formula & system & method & remark & energy of the transition state with respect to the separated reactants [eV] & activation barrier relative to the adsorbed state [eV] \\
\hline
a-SiO$_2$ slab with 4.1 surface OH per nm² & reaction [C2H3O2]* + Hf(NEtMe)4 → NEtMe* + [C2H3O2]Hf(NEtMe)3 (Hf(NEtMe)4 = tetrakis(ethylmethylamido)hafnium) at a full inhibitor layer of acetic acid (bound by AcOH + OH* → C2H3O2* + H2O; 3.4 per nm²), 1.45 nm² of surface per supercell & r2SCAN+rVV10 & not checked against measurements; an unconfirmed saddle; one patch of a glass that a learned potential made; the slab has a lower form & -0.26 & 0.76 \\